Simulation summary

Compound  System  Functional  Remark  Result
bare (111) face of Cu₂O  C atom (in C4H10Ga; bonded to 2 H, C and Ga; one of 2 alike) of reacted GaEt3 (split into C4H10Ga (on O) and C2H5CuO (with CuO from the slab, with no bond to the surface)), coverage 0.81 per nm²  r²SCAN ΔSCF on r²SCAN+rVV10 geometries  its lab check passed, but had no case like this; another termination may be more stable; the surface is metastable, as it has a lower form; includes a rearrangement of the slab; other products may be lower  EB(C 1s) (adsorbate-free surface E_vac = 0, calibrated to one experimental line) 288.82 eV
Si(100)-(2×1) with two F atoms per dimer, one at each end  C atom (in C2H8NSi; bonded to 3 H and N; one of 2 alike) of reacted SiH3(NMe2) (split into C2H8FNSi (with F from the slab, with no bond to the surface) and H (on Si)), coverage 0.85 per nm²  PBEsol ΔSCF on r²SCAN+rVV10 geometries  its lab check passed, but had no case like this; other products may be lower  EB(C 1s) (adsorbate-free surface E_vac = 0, calibrated to one experimental line) 291.34 eV
β-Ga₂O₃ (010) surface without adsorbates  C atom (bonded to 3 H and C) of intact adsorbed EtSH, coverage 0.73 per nm²  PBEsol ΔSCF on r²SCAN+rVV10 geometries  its lab check passed, but had no case like this; the surface is metastable, as it has a lower form; at best metastable, as a reacted form is lower  EB(C 1s) (adsorbate-free surface E_vac = 0, calibrated to one experimental line) 290.87 eV
amorphous Si₃N₄ surface with 4.3 NH₂ and 4.3 NH groups per nm²  C atom (in a molecule with no bond to the surface; bonded to H and 2 C; one of 5 alike) of intact adsorbed aniline, coverage 0.86 per nm²  PBEsol ΔSCF on r²SCAN+rVV10 geometries  its lab check passed, but had no case like this; one small patch, and a learned potential made the glass; the surface is metastable, as it has a lower form  EB(C 1s) (adsorbate-free surface E_vac = 0, calibrated to one experimental line) 288.64 eV
α-cristobalite SiO₂(101) surface with 4.9 single silanol groups per nm²  C atom (in C8H17N2Ni; bonded to 3 H and C; 1.1 Å above the adsorbate-free surface's top heavy atom) of the adsorbed product of the step O-H* + Ni(iPr-amd)2 → O-Ni(iPr-amd)* + HiPr-amd (iPr-amd = N,N'-diisopropylacetamidinato), coverage 0.61 per nm²  PBEsol ΔSCF on r²SCAN+rVV10 geometries  its lab check passed, but had no case like this; the product may have lower forms  EB(C 1s) (adsorbate-free surface E_vac = 0, calibrated to one experimental line) 289.87 eV
pristine Ru(0001)  C atom (bonded to N and 3 C) of intact adsorbed Ta(NtBu)(NEt2)3, coverage 0.63 per nm²  RPBE ΔSCF on r²SCAN+rVV10 geometries  its lab check passed, but had no case like this  C 1s BE (vs. EF, one-point calibration to experiment) 286.02 eV
bare AlN(10-10)  C atom (in C4H10Al; bonded to 2 H, C and Al) of reacted AlEt3 (split into C4H10Al (on Al and N) and C2H5 (on Al)), coverage 1.08 per nm²  r²SCAN ΔSCF on r²SCAN+rVV10 geometries  its lab check passed, but had no case like this; other products may be lower  EB(C 1s) (adsorbate-free surface E_vac = 0, calibrated to one experimental line) 289.05 eV
hydroxylated monoclinic ZrO₂(1̄11) surface (4.5 bridging OH/nm²)  C atom (in C7H11NZr; bonded to 3 H and N; one of 2 alike) of the adsorbed product of the step O-H* + O-Zr(C5H5)(NMe2)2* → (O)2Zr(C5H5)(NMe2)* + HNMe2 (earlier: ZrCp(NMe2)3 binds at O-H and loses NMe2 as HNMe2), coverage 0.75 per nm²  HSE06 ΔSCF on r²SCAN+rVV10 geometries  its lab check passed, but had no case like this; the product may have lower forms  EB(C 1s) (adsorbate-free surface E_vac = 0, calibrated to one experimental line) 289.94 eV
bare TiN(100)  C atom (in C6H18N3Sn; bonded to 3 H and N; one of 6 alike) of the adsorbed product of the step Sn(NMe2)4 → Sn(NMe2)3* + NMe2*, coverage 0.86 per nm²  PBEsol ΔSCF on r²SCAN+rVV10 geometries  its lab check passed, but had no case like this; the product may have lower forms; the hole is probably overscreened in this small cell  C 1s BE (vs. EF, one-point calibration to experiment) 286.15 eV
pristine NiSi(010) in the Pnma setting with b as the smallest lattice parameter  C atom (bonded to H and 2 C) of intact adsorbed CpH, coverage 0.89 per nm²  r²SCAN ΔSCF on r²SCAN+rVV10 geometries  its lab check passed, but had no case like this; the thin slab distorts; the surface is metastable, as it has a lower form  C 1s BE (vs. EF, one-point calibration to experiment) 284.01 eV
bare Cu(100)  C atom (in C5H5; bonded to H and 2 C, and to Cu of the surface; one of 4 alike) of reacted MgCp2 (split into C5H5Mg (on Cu) and C5H5 (on Cu)), coverage 0.99 per nm²  PBEsol ΔSCF on r²SCAN+rVV10 geometries  its lab check passed, but had no case like this; other products may be lower  C 1s BE (vs. EF, one-point calibration to experiment) 284.21 eV
bare amorphous Al2O3  C atom (bonded to 3 H and C) of intact adsorbed EtSH, coverage 0.90 per nm²  r²SCAN ΔSCF on r²SCAN+rVV10 geometries  its lab check passed, but had no case like this; one small patch, and a learned potential made the glass; at best metastable, as a reacted form is lower  EB(C 1s) (adsorbate-free surface E_vac = 0, calibrated to one experimental line) 290.98 eV